DFT results

Q: What does HSE06 give for O$_\text{i}^{0}$ in Nb$_4$B$_2$SnGe [P-6m2] (32-atom host supercell)?
A: The electronic density of states near the Fermi level (within about 0.4 eV) is 0.356 states/eV per atom.

Q: What does PBEsol give for the (001) surface of Cr3C [Pnma] (6.7 Å film)?
A: The work function is 4.6 eV.

Q: What does PBEsol give for Ba$_\text{Ta}$ in tantalum diboride (TaB$_2$) [P-3m1] (1 out of 18)?
A: The electronic density of states near the Fermi level (within about 0.4 eV) is 0.300 states/eV per atom.

Task: estimate the PBEsol result for v$_\text{N}^{0}$ (site 1 of 8) in In$_2$Ga$_3$Al$_3$N$_8$ [Cm] (relative to the pure elements, supercell of 32 atoms).
Answer: formation enthalpy 3.7 eV

Q: What does SevenNet-l3i5 (machine-learned potential) give for Bi$_\text{Si}$ in magnesium orthosilicate (Mg$_2$SiO$_4$) [P-3m1] (1 out of 6)?
A: The substitution energy is 7.3 eV.

Q: What does PBEsol give for Ca$_2$MnAlO$_5$ [Cm]?
A: The electronic density of states near the Fermi level (within about 0.4 eV) is 0.090 states/eV per atom, the spin polarization near E$_F$ is 75.67 % and the maximum atom-resolved spin moment is 3.307 μ_B.

Task: estimate the SevenNet-0 (machine-learned potential) result for Li$_2$CaI$_4$ [C2/m].
Answer: lowest ω$_{opt}$(Γ) (< 0 if imaginary) 27.45 cm^-1

Q: What does HSE06 give for AgCu3In4Te8 [P1]?
A: The theoretical widest DOS gap near the Fermi level E$_F$ is 1.038 eV and the theoretical E$_{gap}$ (HOMO-LUMO) is 1.038 eV.

Task: estimate the HISS result for MnAu$_2$ [Pnma].
Answer: electronic density of states near the Fermi level (within about 0.4 eV) 0.273 states/eV per atom and maximum atom-resolved spin moment 4.568 μ_B
Measurements on MnAu2 (tetragonal, I4/mmm) find an ordered moment of 3.04 μB (for Mn, 290 K).

Q: What does HSE06 give for the (110) surface of Sc3VRu4 [P4/mmm] (10.9 Å film)?
A: The work function is 4.0 eV.

Task: estimate the PET-OMat-S (machine-learned potential) result for wurtzite GaSb [P63mc].
Answer: mean atomic volume 30 Å³/atom

Q: What does r²SCAN give for ZrSnS3Se [C2/m]?
A: The lattice parameter a is 12.89 angstrom, the lattice constant b is 7.511 angstrom and the c-axis lattice parameter is 7.384 angstrom.

Q: What does HSE06 give for a sheet of PtSnMoS6 [P312] (1 layer)?
A: The theoretical smallest valence-to-conduction band gap at the same k-point is 0.696 eV.

Q: What does MACE-MPA-0 (machine-learned potential) give for Zr$_3$CoBi [P2$_1$/m]?
A: The lowest ω$_{opt}$(Γ) (< 0 if imaginary) is 52.55 cm^-1.

Q: What does MACE-MPA-0 (machine-learned potential) give for InAlSe2 [C2/c]?
A: The lowest ω$_{opt}$(Γ) (< 0 if imaginary) is 31.43 cm^-1.

Task: estimate the PBEsol result for Fe2Pt3Ni [P4/mmm].
Answer: polycrystalline transverse sound velocity 2.592 km s⁻¹ and Debye temperature from elastic constants 364.7 K

Task: estimate the r²SCAN result for MnCo$_2$Ge [P4/mmm].
Answer: electronic density of states near the Fermi level (within about 0.4 eV) 0.450 states/eV per atom, spin polarization near E$_F$ 40.13 % and maximum atom-resolved spin moment 3.241 μ_B
Experimentally, MnCo2Ge (Fm-3m) has an ordered moment of 3.61 μB (for Mn, spin moment, neutron scattering).

Q: What does HSEsol give for the (100) face of AuCu$_2$Zn [I-4m2] (7.5 Å thin film)?
A: The theoretical band gap is 0.0 eV.

Task: estimate the r²SCAN result for B$_\text{C}$ in Ba$_3$RhC$_3$N$_3$ [P6$_3$/m] (1 out of 12).
Answer: substitution energy -0.3 eV

Q: What does r2SCAN+D3(BJ) give for a sheet of HfV$_2$SnS$_8$ [Pm] (1-layer-thick film)?
A: The work function is 6.3 eV.

Task: estimate the r²SCAN result for H$_\text{O}$ in zircon lutetium orthovanadate (1 out of 24).
Answer: substitution energy 4.7 eV

Q: What does r²SCAN give for BaSrZrMnO6 [F-43m] (remark: not the ground state)?
A: The net spin moment is 0.3 μB/atom.

Q: What does optB86b-vdW give for BaSn$_4$Sb$_2$ [R-3m] (remark: doubtful)?
A: The electronic density of states near the Fermi level (within about 0.4 eV) is 0.547 states/eV per atom.

Q: What does PBEsol give for NbV$_3$Ir$_4$ [I4/mmm]?
A: The formation energy is -0.5 eV per atom.